Relaxed structures from a DFT study of P on In's site near the interface of pseudomorphic In0.5Ga0.5As on InP(001)

They can include metastable forms and reference structures, such as a clean host or a free molecule. Learned potentials proposed many of the starting structures, and made any amorphous part.

A periodic cell (As56Ga24In71P41, charge -2), relaxed in r2SCAN:
192
Lattice="11.8138 0 0 0 11.8138 0 0 0 35.5036" pbc="T T T"
As 4.386 1.578 0.754
As 10.29 1.576 0.756
As 1.545 4.345 0.755
As 7.451 4.344 0.756
As 4.386 7.484 0.757
As 10.298 7.486 0.753
As 1.545 10.249 0.754
As 7.453 10.252 0.757
In 0.009 0.004 2.188
In 5.916 0.006 2.19
Ga 2.964 2.959 2.224
Ga 8.868 2.958 2.226
In 0.009 5.912 2.19
In 5.917 5.912 2.191
Ga 2.962 8.865 2.226
Ga 8.874 8.868 2.223
As 1.609 1.463 3.677
As 7.515 1.463 3.68
As 4.312 4.452 3.679
As 10.219 4.452 3.679
As 1.608 7.37 3.68
As 7.519 7.372 3.677
As 4.311 10.36 3.679
As 10.22 10.36 3.68
In 0.004 2.954 5.129
In 5.91 2.955 5.13
In 0.003 8.861 5.13
In 5.912 8.862 5.128
Ga 2.957 0.003 5.156
Ga 8.865 0.002 5.156
Ga 2.958 5.909 5.156
Ga 8.865 5.91 5.155
As 4.319 1.479 6.614
As 10.227 1.478 6.612
As 1.59 4.431 6.613
As 7.496 4.432 6.612
As 4.32 7.385 6.612
As 10.226 7.385 6.614
As 1.589 10.338 6.612
As 7.496 10.338 6.613
Ga 2.953 2.954 8.073
Ga 8.86 2.954 8.069
In -0.001 5.905 8.091
In 5.906 5.906 8.091
Ga 2.953 8.861 8.07
Ga 8.859 8.861 8.073
In 5.905 11.812 8.091
In 11.812 11.812 8.092
As 1.592 1.485 9.548
As 7.499 1.486 9.546
As 4.307 4.421 9.55
As 10.214 4.418 9.546
As 1.592 7.393 9.547
As 7.499 7.392 9.548
As 4.305 10.327 9.546
As 10.213 10.327 9.551
Ga 8.854 0 11.009
In 11.807 2.95 11.03
In 5.902 2.95 11.031
Ga 2.948 5.908 11.009
Ga 8.856 5.903 11.006
In 5.899 8.857 11.028
In 11.808 8.856 11.031
Ga 2.947 11.811 11.008
As 4.309 1.456 12.482
As 10.216 1.457 12.487
As 1.58 4.446 12.481
As 7.488 4.445 12.485
As 4.31 7.365 12.487
As 10.216 7.359 12.482
As 1.579 10.352 12.485
As 7.483 10.354 12.48
Ga 2.942 2.949 13.921
Ga 8.85 2.95 13.928
Ga 2.942 8.857 13.927
Ga 8.845 8.853 13.914
In 5.896 5.901 13.993
In 11.803 5.899 13.993
In 5.892 11.808 13.993
In 11.801 11.807 13.995
As 1.587 1.509 15.416
As 7.493 1.506 15.417
As 4.291 4.388 15.414
As 10.2 4.388 15.423
As 1.59 7.412 15.418
As 7.491 7.418 15.416
As 4.288 10.299 15.424
As 10.193 10.286 15.407
Ga 8.842 11.796 16.845
In 5.891 2.948 16.931
In 11.797 2.941 16.941
Ga 2.943 5.899 16.853
Ga 8.844 5.907 16.853
In 5.886 8.852 16.941
In 11.793 8.851 16.928
Ga 2.931 11.81 16.858
As 10.253 1.343 18.332
As 4.349 1.367 18.343
As 1.527 4.529 18.343
As 7.432 4.531 18.336
As 10.256 7.273 18.348
As 1.508 10.436 18.338
As 7.431 10.431 18.348
As 4.334 7.277 18.351
In 2.934 2.944 19.911
In 8.836 2.923 19.886
In 2.9 8.851 19.917
In 8.843 8.852 19.92
In 5.898 5.913 19.962
In 11.789 5.886 19.972
In 5.872 11.79 19.971
In 11.78 11.791 19.981
P 1.45 1.486 21.402
P 7.356 1.48 21.394
P 4.419 4.408 21.395
P 10.322 4.357 21.378
P 1.407 7.409 21.432
P 7.367 7.403 21.415
P 4.397 10.285 21.4
P 10.308 10.3 21.442
In 5.884 2.933 22.895
In 11.792 2.936 22.913
In 2.93 5.912 22.863
In 8.857 5.879 22.864
In 5.921 8.879 22.94
In 2.925 11.788 22.87
In 8.813 11.805 22.922
In 11.741 8.838 22.998
P 4.385 1.473 24.343
P 1.471 4.432 24.345
P 7.375 4.404 24.338
P 4.411 7.372 24.346
P 10.339 1.445 24.378
P 10.263 7.294 24.432
P 1.446 10.349 24.386
P 7.349 10.35 24.412
P 8.341 8.286 25.25
In 5.909 0.056 25.821
In 2.929 2.947 25.818
In 8.858 2.943 25.826
In 5.908 5.896 25.806
In 2.947 8.858 25.827
In 0.038 5.909 25.855
In 11.726 11.733 25.936
P 7.456 7.389 27.168
P 10.172 10.172 27.171
P 1.465 1.459 27.297
P 7.404 1.479 27.332
P 4.418 4.418 27.296
P 10.359 4.417 27.301
P 1.478 7.41 27.336
P 4.442 10.354 27.285
In 8.917 5.962 28.734
In 6.008 8.903 28.689
In 11.764 8.975 28.705
In 8.974 11.767 28.702
In 2.964 0.007 28.77
In 0.02 2.947 28.78
In 5.927 2.974 28.767
In 2.979 5.927 28.769
P 4.444 1.497 30.247
P 1.503 4.437 30.249
P 7.421 4.467 30.219
P 4.497 7.426 30.194
P 10.375 7.425 30.239
P 1.498 10.335 30.25
P 7.432 10.36 30.231
P 10.342 1.49 30.256
In 0.022 0.012 31.69
In 5.935 0.007 31.681
In 2.97 2.963 31.735
In 8.876 2.979 31.715
In 0.019 5.928 31.688
In 5.932 5.93 31.675
In 2.999 8.869 31.699
In 8.874 8.867 31.718
P 1.487 1.464 33.207
P 7.397 1.471 33.191
P 4.46 4.472 33.189
P 10.36 4.47 33.199
P 1.507 7.376 33.185
P 7.394 7.373 33.201
P 4.46 10.37 33.196
P 10.359 10.367 33.195
In 0.01 2.964 34.644
In 5.921 2.963 34.638
In 0.021 8.866 34.632
In 5.922 8.869 34.645
In 2.971 0.004 34.693
In 8.874 0.008 34.688
In 2.97 5.915 34.691
In 8.875 5.917 34.696

A periodic cell (As56Ga24In71P41, charge -1, net moment 1 μB), relaxed in r2SCAN:
192
Lattice="11.8138 0 0 0 11.8138 0 0 0 35.5036" pbc="T T T"
As 4.358 1.557 0.753
As 10.266 1.559 0.757
As 1.516 4.324 0.754
As 7.427 4.325 0.756
As 4.358 7.468 0.755
As 10.264 7.462 0.753
As 1.518 10.232 0.758
As 7.419 10.23 0.753
Ga 2.943 2.946 2.225
Ga 8.85 2.946 2.229
In 5.896 5.9 2.189
In 11.802 5.899 2.191
Ga 2.943 8.853 2.229
Ga 8.847 8.85 2.224
In 5.896 11.806 2.191
In 11.803 11.807 2.193
As 1.594 1.453 3.679
As 7.499 1.452 3.679
As 4.296 4.441 3.678
As 10.203 4.441 3.681
As 1.592 7.358 3.679
As 7.499 7.358 3.679
As 4.296 10.348 3.681
As 10.2 10.346 3.677
In 5.901 2.951 5.129
In 11.809 2.95 5.13
In 5.902 8.857 5.13
In 11.807 8.857 5.129
Ga 2.948 5.903 5.157
Ga 8.854 5.903 5.158
Ga 2.948 11.81 5.158
Ga 8.854 11.809 5.157
As 4.314 1.475 6.614
As 10.221 1.474 6.612
As 1.585 4.426 6.614
As 7.491 4.426 6.614
As 4.315 7.381 6.613
As 10.221 7.382 6.614
As 1.584 10.333 6.613
As 7.491 10.333 6.614
In 0 0.001 8.091
In 5.907 0.001 8.091
Ga 2.953 2.954 8.074
Ga 8.86 2.954 8.072
In 0 5.908 8.091
In 5.907 5.908 8.092
Ga 2.954 8.861 8.072
Ga 8.86 8.861 8.074
As 1.597 1.486 9.549
As 7.505 1.487 9.548
As 4.312 4.423 9.549
As 10.219 4.423 9.549
As 1.598 7.393 9.548
As 7.505 7.394 9.55
As 4.312 10.33 9.549
As 10.219 10.33 9.549
Ga 2.959 0.004 11.009
Ga 8.865 0.006 11.008
In 0.005 2.959 11.03
In 5.913 2.959 11.029
Ga 2.959 5.912 11.009
Ga 8.866 5.912 11.009
In 0.007 8.866 11.028
In 5.913 8.867 11.031
As 4.326 1.465 12.483
As 10.231 1.465 12.484
As 1.596 4.453 12.484
As 7.502 4.453 12.484
As 4.325 7.371 12.484
As 10.235 7.372 12.483
As 1.595 10.36 12.484
As 7.503 10.363 12.484
Ga 2.965 2.962 13.924
Ga 8.87 2.962 13.925
Ga 2.964 8.868 13.925
Ga 8.875 8.872 13.921
In 0.01 0.009 13.99
In 5.917 0.01 13.991
In 0.012 5.917 13.991
In 5.917 5.916 13.991
As 1.614 1.521 15.416
As 7.52 1.522 15.42
As 4.317 4.403 15.42
As 10.223 4.405 15.418
As 1.615 7.427 15.421
As 7.523 7.432 15.411
As 4.316 10.311 15.418
As 10.227 10.311 15.422
Ga 8.876 5.926 16.848
Ga 2.967 0.012 16.852
Ga 8.876 0.014 16.855
In 0.015 2.965 16.929
In 5.923 2.968 16.937
Ga 2.97 5.919 16.856
In 0.021 8.874 16.938
In 5.926 8.873 16.927
As 4.379 1.383 18.343
As 10.285 1.392 18.343
As 1.556 4.544 18.342
As 7.464 4.56 18.338
As 4.391 7.292 18.34
As 10.287 7.295 18.343
As 7.465 10.453 18.342
As 1.571 10.45 18.35
In 2.97 2.967 19.907
In 8.885 2.995 19.904
In 3.005 8.881 19.917
In 8.88 8.877 19.91
In 0.012 0.007 19.955
In 5.931 0.02 19.964
In 0.025 5.93 19.963
In 5.929 5.926 19.974
P 1.486 1.509 21.398
P 7.395 1.544 21.385
P 4.452 4.419 21.406
P 10.357 4.449 21.417
P 1.51 7.428 21.392
P 7.404 7.426 21.422
P 4.497 10.318 21.433
P 10.359 10.325 21.404
In 2.978 0.006 22.861
In 8.869 0.03 22.859
In 0.017 2.977 22.899
In 5.928 2.973 22.916
In 2.978 5.93 22.875
In 8.874 5.939 22.926
In 0.015 8.859 22.913
In 5.965 8.864 22.981
P 10.346 1.499 24.343
P 1.504 10.357 24.346
P 4.444 1.47 24.353
P 1.495 4.454 24.352
P 7.377 4.465 24.382
P 4.455 7.367 24.386
P 10.349 7.429 24.414
P 7.467 10.384 24.421
P 9.489 9.513 25.167
In 0.012 0.018 25.815
In 2.972 2.967 25.817
In 8.865 2.967 25.824
In 11.793 5.881 25.845
In 2.964 8.866 25.824
In 5.984 5.983 25.942
In 5.885 11.798 25.862
P 7.54 7.542 27.163
P 10.271 10.301 27.166
P 1.489 1.492 27.297
P 7.365 1.49 27.295
P 4.436 4.441 27.299
P 10.31 4.433 27.332
P 1.475 7.371 27.287
P 4.432 10.308 27.335
In 8.742 5.959 28.706
In 5.958 8.743 28.706
In 11.732 8.805 28.71
In 8.795 11.755 28.731
In 11.792 2.938 28.768
In 5.884 2.953 28.781
In 2.943 5.893 28.777
In 2.934 11.794 28.77
P 10.3 1.432 30.207
P 1.46 4.408 30.25
P 7.375 4.414 30.249
P 4.409 7.382 30.246
P 10.286 7.358 30.233
P 1.415 10.299 30.196
P 7.347 10.29 30.238
P 4.403 1.467 30.251
In 2.935 2.941 31.739
In 8.844 2.923 31.71
In 5.884 5.891 31.693
In 11.784 5.897 31.687
In 2.912 8.849 31.703
In 8.847 8.852 31.725
In 5.889 11.79 31.69
In 11.787 11.791 31.68
P 1.445 1.433 33.19
P 7.361 1.435 33.194
P 4.418 4.44 33.206
P 10.322 4.428 33.188
P 1.447 7.349 33.193
P 7.361 7.349 33.194
P 4.401 10.342 33.185
P 10.325 10.347 33.202
In 5.895 2.938 34.644
In 11.796 2.939 34.641
In 5.884 8.849 34.635
In 11.797 8.848 34.647
In 2.933 5.9 34.696
In 8.843 5.891 34.688
In 2.934 11.801 34.694
In 8.843 11.802 34.699

A periodic cell (As56Ga24In71P41, charge -1, net moment 1 μB), relaxed in r2SCAN:
192
Lattice="11.8138 0 0 0 11.8138 0 0 0 35.5036" pbc="T T T"
As 4.389 1.584 0.754
As 10.292 1.583 0.756
As 7.453 4.349 0.757
As 1.547 4.351 0.753
As 4.387 7.49 0.758
As 10.299 7.492 0.753
As 1.547 10.254 0.755
As 7.455 10.26 0.753
In 0.009 0.008 2.189
In 5.917 0.01 2.191
Ga 2.963 2.963 2.225
Ga 8.869 2.962 2.229
In 0.01 5.916 2.191
In 5.916 5.915 2.193
Ga 2.963 8.869 2.229
Ga 8.873 8.872 2.224
As 1.61 1.467 3.677
As 7.517 1.467 3.681
As 4.312 4.456 3.68
As 10.22 4.457 3.679
As 1.61 7.374 3.681
As 7.519 7.376 3.677
As 4.313 10.364 3.679
As 10.22 10.364 3.68
In 0.004 2.957 5.129
In 5.91 2.958 5.13
In 0.004 8.865 5.13
In 5.912 8.865 5.129
Ga 2.958 0.006 5.157
Ga 8.865 0.005 5.158
Ga 2.958 5.912 5.158
Ga 8.865 5.913 5.157
As 4.321 1.482 6.614
As 10.229 1.482 6.614
As 1.591 4.433 6.614
As 7.498 4.434 6.612
As 4.322 7.389 6.613
As 10.228 7.389 6.614
As 1.591 10.341 6.613
As 7.498 10.34 6.613
In 5.906 0 8.091
In 11.812 -0.001 8.091
Ga 2.953 2.955 8.074
Ga 8.859 2.955 8.072
In -0.001 5.907 8.091
In 5.906 5.907 8.091
Ga 2.952 8.861 8.072
Ga 8.859 8.861 8.074
As 1.594 1.485 9.549
As 7.501 1.485 9.548
As 4.308 4.422 9.549
As 10.215 4.421 9.548
As 1.594 7.392 9.548
As 7.501 7.391 9.549
As 4.307 10.329 9.548
As 10.215 10.328 9.55
In 5.901 2.949 11.03
In 11.807 2.949 11.029
Ga 2.947 5.904 11.009
Ga 8.854 5.902 11.008
In 5.899 8.856 11.028
In 11.807 8.855 11.03
Ga 2.947 11.81 11.009
Ga 8.854 11.81 11.01
As 4.31 1.455 12.484
As 10.218 1.455 12.485
As 1.581 4.443 12.483
As 7.488 4.442 12.484
As 4.311 7.362 12.485
As 10.217 7.359 12.484
As 7.486 10.349 12.483
As 1.581 10.35 12.484
Ga 2.941 2.946 13.924
Ga 8.85 2.946 13.925
Ga 8.845 8.849 13.922
Ga 2.942 8.853 13.925
In 5.896 5.899 13.99
In 11.802 5.897 13.991
In 5.894 11.804 13.991
In 11.803 11.805 13.991
As 1.589 1.504 15.42
As 7.496 1.502 15.417
As 4.292 4.387 15.416
As 10.2 4.385 15.421
As 1.59 7.41 15.418
As 7.493 7.409 15.422
As 4.291 10.294 15.421
As 10.196 10.289 15.412
Ga 8.844 11.796 16.848
In 5.892 2.943 16.929
In 11.797 2.939 16.937
Ga 2.939 5.896 16.852
Ga 8.844 5.894 16.856
In 5.885 8.847 16.937
In 11.794 8.848 16.927
Ga 2.935 11.803 16.857
As 10.256 1.347 18.338
As 4.35 1.363 18.342
As 1.527 4.524 18.343
As 7.435 4.515 18.344
As 4.336 7.271 18.35
As 10.255 7.268 18.343
As 1.514 10.43 18.34
As 7.433 10.427 18.343
In 2.936 2.941 19.907
In 8.835 2.912 19.906
In 2.902 8.841 19.916
In 8.84 8.845 19.911
In 5.894 5.9 19.955
In 11.789 5.887 19.965
In 5.88 11.791 19.963
In 11.79 11.794 19.975
P 1.454 1.488 21.405
P 7.363 1.456 21.418
P 4.421 4.398 21.398
P 10.325 4.364 21.386
P 1.41 7.402 21.432
P 7.361 7.396 21.404
P 4.396 10.294 21.392
P 10.316 10.294 21.424
In 5.889 2.93 22.899
In 11.792 2.933 22.917
In 2.928 5.9 22.861
In 8.851 5.878 22.86
In 5.89 8.861 22.912
In 2.928 11.791 22.875
In 8.845 11.779 22.929
In 11.757 8.855 22.981
P 7.374 4.408 24.344
P 4.401 7.364 24.346
P 10.341 1.442 24.383
P 4.41 1.454 24.352
P 1.464 4.435 24.353
P 10.255 7.334 24.423
P 7.365 10.291 24.417
P 1.451 10.354 24.386
P 8.229 8.211 25.165
In 5.924 0.029 25.847
In 2.935 2.941 25.819
In 8.854 2.94 25.824
In 5.893 5.89 25.815
In 2.942 8.855 25.824
In 0.025 5.922 25.86
In 11.735 11.738 25.941
P 7.448 7.424 27.161
P 10.18 10.179 27.163
P 1.469 1.467 27.299
P 7.41 1.475 27.333
P 4.417 4.416 27.299
P 10.355 4.418 27.294
P 1.474 7.413 27.335
P 4.429 10.352 27.288
In 8.925 5.97 28.727
In 5.987 8.919 28.71
In 11.762 8.979 28.706
In 8.978 11.762 28.705
In 2.962 0.016 28.778
In 0.021 2.955 28.781
In 5.928 2.97 28.769
In 2.972 5.928 28.77
P 10.344 1.494 30.249
P 7.421 4.479 30.205
P 4.491 7.424 30.196
P 10.372 7.433 30.237
P 1.496 10.34 30.247
P 7.434 10.365 30.233
P 4.445 1.501 30.25
P 1.502 4.441 30.251
In 0.021 0.017 31.693
In 5.935 0.011 31.687
In 2.97 2.968 31.739
In 8.876 2.986 31.709
In 0.016 5.932 31.69
In 5.933 5.932 31.679
In 2.993 8.874 31.703
In 8.873 8.87 31.725
P 1.487 1.469 33.206
P 7.398 1.481 33.187
P 4.461 4.476 33.189
P 10.358 4.474 33.194
P 1.504 7.38 33.185
P 7.394 7.376 33.202
P 4.458 10.374 33.193
P 10.359 10.373 33.194
In 0.01 2.97 34.644
In 5.923 2.969 34.641
In 0.021 8.873 34.635
In 5.921 8.874 34.647
In 2.971 0.009 34.696
In 8.876 0.018 34.688
In 2.971 5.921 34.693
In 8.876 5.92 34.699

A periodic cell (As56Ga24In71P41), relaxed in r2SCAN:
192
Lattice="11.8138 0 0 0 11.8138 0 0 0 35.5036" pbc="T T T"
As 1.523 4.347 0.748
As 7.422 10.261 0.743
As 4.364 1.58 0.753
As 10.269 1.582 0.757
As 7.43 4.348 0.76
As 4.362 7.489 0.756
As 10.27 7.488 0.759
As 1.522 10.253 0.76
In 5.897 0.01 2.197
In 11.802 0.01 2.198
Ga 2.943 2.963 2.228
Ga 8.851 2.963 2.235
In 5.897 5.919 2.198
In 11.806 5.914 2.196
Ga 2.943 8.869 2.235
Ga 8.845 8.875 2.225
As 1.596 1.466 3.678
As 7.503 1.465 3.68
As 4.298 4.453 3.678
As 10.207 4.454 3.68
As 1.596 7.371 3.68
As 7.503 7.376 3.678
As 4.299 10.36 3.68
As 10.202 10.36 3.678
In 5.901 2.959 5.133
In 11.809 2.958 5.134
In 5.902 8.866 5.135
In 11.807 8.865 5.132
Ga 2.948 0.005 5.16
Ga 8.854 0.004 5.161
Ga 2.949 5.91 5.161
Ga 8.856 5.913 5.159
As 4.317 1.478 6.613
As 10.224 1.477 6.614
As 1.588 4.43 6.614
As 7.494 4.431 6.613
As 4.317 7.384 6.614
As 10.224 7.385 6.614
As 1.587 10.337 6.613
As 7.494 10.337 6.615
In 0 0 8.093
In 5.907 0 8.093
Ga 2.954 2.952 8.075
Ga 8.861 2.953 8.074
In 0 5.907 8.092
In 5.907 5.907 8.093
Ga 2.953 8.859 8.074
Ga 8.861 8.86 8.075
As 1.601 1.48 9.549
As 4.315 4.417 9.549
As 10.222 4.417 9.549
As 7.508 7.387 9.55
As 4.315 10.324 9.549
As 10.222 10.324 9.549
As 7.508 1.48 9.55
As 1.601 7.387 9.55
In 0.006 2.948 11.029
In 5.912 2.948 11.028
Ga 2.959 5.9 11.01
Ga 8.867 5.901 11.009
In 0.005 8.854 11.028
In 5.913 8.855 11.03
Ga 2.959 11.808 11.008
Ga 8.866 11.806 11.011
As 10.235 1.45 12.485
As 4.327 1.451 12.485
As 1.599 4.436 12.487
As 7.505 4.437 12.483
As 4.328 7.357 12.485
As 10.236 7.356 12.486
As 1.598 10.344 12.483
As 7.508 10.341 12.489
Ga 2.964 2.941 13.927
Ga 8.87 2.943 13.921
Ga 2.963 8.85 13.921
Ga 8.874 8.845 13.929
In 0.011 5.896 13.989
In 5.919 5.896 13.987
In 0.011 11.802 13.987
In 5.917 11.804 13.986
As 1.617 1.492 15.423
As 7.523 1.497 15.417
As 4.322 4.382 15.421
As 10.225 4.38 15.418
As 1.618 7.404 15.419
As 7.525 7.396 15.425
As 4.318 10.289 15.416
As 10.232 10.287 15.424
Ga 2.973 5.895 16.849
Ga 8.876 11.799 16.846
In 0.01 2.934 16.927
In 5.925 2.938 16.928
Ga 8.879 5.883 16.859
In 0.023 8.844 16.936
In 5.92 8.844 16.922
Ga 2.971 11.794 16.854
As 4.386 1.353 18.346
As 10.285 1.35 18.346
As 1.561 4.513 18.33
As 4.387 7.267 18.347
As 10.285 7.268 18.344
As 7.462 10.425 18.335
As 7.476 4.496 18.357
As 1.579 10.413 18.358
In 2.97 2.937 19.892
In 8.878 2.909 19.931
In 0.023 5.886 19.943
In 2.998 8.843 19.934
In 8.869 8.852 19.9
In 5.94 5.894 19.952
In 0.014 11.781 19.951
In 5.929 11.792 19.959
P 1.491 1.472 21.389
P 4.465 4.384 21.387
P 10.366 4.388 21.392
P 1.487 7.387 21.396
P 7.428 7.369 21.408
P 10.383 10.261 21.407
P 7.403 1.433 21.455
P 4.504 10.29 21.455
In 2.965 5.878 22.835
In 0.029 2.942 22.878
In 5.93 2.946 22.903
In 8.996 5.957 22.906
In 5.976 8.787 22.937
In 8.937 11.746 22.894
In 2.959 11.789 22.861
In 11.759 8.725 22.95
P 4.41 1.482 24.341
P 10.325 1.494 24.348
P 1.485 4.437 24.338
P 7.426 4.457 24.312
P 4.399 7.382 24.347
P 1.46 10.307 24.312
P 10.183 7.515 24.486
P 7.459 10.276 24.515
In 11.749 5.97 25.689
In 5.874 0.032 25.84
In 2.941 2.967 25.821
In 8.841 2.977 25.834
In 5.951 5.949 25.752
In 2.929 8.879 25.833
In 11.773 11.771 25.753
P 8.085 9.64 26.585
P 7.461 7.559 27.207
P 10.162 10.264 27.21
P 1.421 1.454 27.272
P 7.364 1.506 27.305
P 4.454 4.485 27.273
P 10.362 4.458 27.252
P 1.445 7.361 27.251
P 4.402 10.354 27.304
In 11.797 2.972 28.748
In 2.933 5.924 28.748
In 8.918 5.962 28.709
In 11.757 8.804 28.708
In 2.916 0.015 28.765
In 8.835 0.033 28.794
In 5.891 2.991 28.764
In 5.877 8.884 28.789
P 4.402 1.507 30.228
P 10.319 1.522 30.245
P 1.473 4.432 30.228
P 7.384 4.504 30.187
P 4.388 7.404 30.243
P 1.4 10.335 30.186
P 10.31 7.412 30.265
P 7.365 10.352 30.265
In 5.878 0.028 31.705
In 11.787 0.018 31.694
In 2.938 2.968 31.737
In 8.835 3.009 31.711
In 5.889 5.933 31.694
In 11.809 5.912 31.697
In 2.899 8.886 31.71
In 8.831 8.889 31.759
P 1.455 1.463 33.19
P 7.363 1.493 33.178
P 4.426 4.469 33.19
P 10.327 4.473 33.194
P 1.452 7.377 33.194
P 7.357 7.374 33.204
P 4.396 10.375 33.178
P 10.329 10.38 33.204
In 11.797 2.964 34.646
In 5.876 8.88 34.642
In 2.934 0.013 34.705
In 8.84 0.03 34.695
In 5.893 2.972 34.653
In 2.943 5.924 34.698
In 8.846 5.922 34.709
In 11.798 8.874 34.656

A periodic cell (As56Ga24In71P41), relaxed in r2SCAN:
192
Lattice="11.8138 0 0 0 11.8138 0 0 0 35.5036" pbc="T T T"
As 10.263 7.455 0.75
As 4.358 1.552 0.751
As 10.266 1.556 0.758
As 1.514 4.322 0.752
As 7.425 4.321 0.756
As 4.357 7.464 0.756
As 1.517 10.229 0.759
As 7.417 10.227 0.75
Ga 2.941 2.942 2.226
Ga 8.849 2.943 2.232
In 5.895 5.896 2.193
In 11.801 5.896 2.194
Ga 2.942 8.85 2.232
Ga 8.844 8.845 2.223
In 5.894 11.802 2.194
In 11.802 11.803 2.197
As 7.497 1.449 3.679
As 1.592 1.45 3.679
As 4.293 4.437 3.677
As 10.201 4.438 3.681
As 1.591 7.355 3.679
As 7.497 7.355 3.679
As 4.294 10.345 3.681
As 10.198 10.342 3.675
In 5.9 2.948 5.131
In 11.808 2.948 5.132
In 5.901 8.854 5.132
In 11.806 8.855 5.13
Ga 2.946 5.9 5.158
Ga 8.853 5.901 5.159
Ga 2.947 11.808 5.159
Ga 8.853 11.806 5.157
As 4.313 1.473 6.614
As 10.219 1.472 6.612
As 1.583 4.424 6.614
As 7.489 4.424 6.614
As 4.313 7.379 6.613
As 10.22 7.38 6.614
As 1.582 10.331 6.614
As 7.49 10.331 6.614
In 5.906 0 8.09
In 11.813 0 8.09
Ga 2.952 2.952 8.073
Ga 8.859 2.952 8.073
In 5.905 5.907 8.091
In 11.812 5.907 8.09
Ga 2.952 8.859 8.073
Ga 8.859 8.859 8.073
As 1.596 1.485 9.55
As 7.503 1.485 9.549
As 4.31 4.423 9.549
As 10.217 4.423 9.55
As 1.596 7.391 9.549
As 7.503 7.392 9.55
As 10.217 10.33 9.548
As 4.311 10.329 9.55
Ga 2.958 0.004 11.008
Ga 8.865 0.004 11.007
In 0.005 2.959 11.027
In 5.91 2.958 11.026
Ga 2.957 5.91 11.008
Ga 8.864 5.913 11.008
In 0.004 8.866 11.025
In 5.913 8.866 11.028
As 4.324 1.467 12.486
As 10.231 1.466 12.484
As 1.594 4.452 12.487
As 7.499 4.453 12.484
As 4.324 7.372 12.484
As 10.231 7.376 12.486
As 1.594 10.359 12.484
As 7.504 10.36 12.487
Ga 2.963 2.963 13.925
Ga 8.869 2.964 13.919
Ga 2.963 8.869 13.919
Ga 8.875 8.875 13.927
In 0.01 0.01 13.984
In 5.918 0.011 13.985
In 0.009 5.92 13.984
In 5.914 5.915 13.986
As 1.613 1.519 15.421
As 7.521 1.523 15.419
As 4.315 4.407 15.426
As 10.221 4.409 15.415
As 1.614 7.429 15.419
As 7.52 7.429 15.416
As 4.316 10.313 15.416
As 10.229 10.321 15.431
Ga 2.971 0.012 16.848
Ga 8.874 5.923 16.845
Ga 8.878 0.027 16.856
In 0.013 2.97 16.919
In 5.923 2.965 16.929
Ga 2.964 5.923 16.853
In 0.027 8.88 16.932
In 5.922 8.874 16.92
As 4.379 1.386 18.346
As 1.553 4.545 18.345
As 7.464 4.551 18.343
As 4.382 7.298 18.343
As 10.29 7.296 18.334
As 7.463 10.458 18.335
As 10.284 1.414 18.357
As 1.581 10.451 18.358
In 0.027 0.029 19.941
In 2.969 2.969 19.901
In 8.887 3.011 19.927
In 3.011 8.888 19.928
In 8.887 8.886 19.883
In 5.933 0.02 19.953
In 0.018 5.932 19.952
In 5.911 5.912 19.954
P 1.49 1.523 21.412
P 7.389 1.54 21.397
P 4.445 4.415 21.416
P 1.51 7.417 21.396
P 7.395 7.428 21.382
P 10.369 10.336 21.376
P 10.351 4.488 21.454
P 4.515 10.325 21.454
In 8.892 0.04 22.829
In 2.989 0.019 22.864
In 0.016 2.991 22.905
In 5.924 2.975 22.922
In 2.974 5.924 22.882
In 8.813 5.966 22.919
In 0.043 8.891 22.871
In 5.963 8.816 22.961
P 10.35 1.499 24.343
P 1.513 10.365 24.344
P 4.474 1.448 24.374
P 1.459 4.49 24.375
P 7.37 4.471 24.392
P 4.455 7.357 24.393
P 10.278 7.553 24.429
P 7.561 10.295 24.424
P 9.623 9.625 25.055
In 0.024 0.026 25.817
In 2.963 2.966 25.822
In 8.874 2.975 25.813
In 2.974 8.875 25.814
In 11.766 5.936 25.898
In 5.932 11.768 25.896
In 5.978 5.979 25.958
P 10.246 10.248 27.122
P 7.539 7.541 27.158
P 1.486 1.488 27.302
P 7.381 1.5 27.292
P 4.431 4.431 27.3
P 10.297 4.443 27.334
P 1.497 7.385 27.293
P 4.443 10.297 27.335
In 8.727 5.962 28.717
In 5.961 8.729 28.716
In 11.743 8.779 28.728
In 8.776 11.746 28.73
In 5.878 2.947 28.788
In 11.79 2.945 28.77
In 2.945 5.88 28.789
In 2.943 11.791 28.771
P 10.301 1.415 30.185
P 7.37 4.408 30.246
P 4.409 7.374 30.246
P 10.279 7.351 30.237
P 1.41 10.301 30.185
P 7.346 10.279 30.237
P 4.404 1.461 30.252
P 1.457 4.403 30.252
In 2.934 2.936 31.746
In 8.841 2.91 31.706
In 5.883 5.884 31.704
In 11.782 5.891 31.697
In 2.908 8.843 31.705
In 8.848 8.85 31.739
In 5.889 11.784 31.698
In 11.787 11.789 31.686
P 1.444 1.429 33.188
P 7.361 1.429 33.191
P 4.416 4.434 33.206
P 10.317 4.416 33.179
P 1.445 7.345 33.19
P 7.36 7.345 33.194
P 4.397 10.335 33.179
P 10.327 10.346 33.202
In 5.895 2.934 34.649
In 11.795 2.935 34.645
In 5.881 8.844 34.639
In 2.933 5.897 34.702
In 8.842 5.882 34.691
In 11.798 8.845 34.653
In 2.933 11.796 34.698
In 8.844 11.799 34.706
